First-principles data

Calculations on MoO2Br2 + HCOOH → MoO2(HCOO)Br + HBr (gas-phase protonolysis) with ωB97X-D3(BJ) yield a newly formed Mo–O bond distance in product 1 of 2.14 Å, a Mayer bond order of the new Mo-O bond in the first product of 0.98, a charge on Mo in the first product from Hirshfeld population analysis of 0.91 e, a r_H–Br (new bond in product 2) of 1.42 Å and a H–Br Mayer bond order in the second product (new bond) of 0.99.
With DFT (r2SCAN), we obtain for Mn incorporated on the Al sublattice in alpha-aluminium oxide in R-3c, no. 167 (in its lowest form at each charge) (remark: not checked against measurements) a (+1/0) charge transition level above the VBM of 2.48 eV, a shift per unit pressure of the (+1/0) defect level measured from the valence band edge, ET − EV of 16 meV/GPa and a rate of change with pressure of EC − ET for the (+1/0) level of 34 meV/GPa.